Calculations on interstitial H near the interface of amorphous Al2O3 on SnO(001) (d = 0.0 Å from interface 1 into SnO, 1 O bond(s) for q = +1, 1 Sn bond(s) for q = -1) with TASK (remark: one site in one model; a metastable level in HSE06; includes a wider rearrangement of the stack; the H stays a proton, with its electrons on the stack's own atoms; the same calculation in HSE06 missed its lab check) yield a 0/-1 CTL relative to the SnO VBM of 0.04 eV.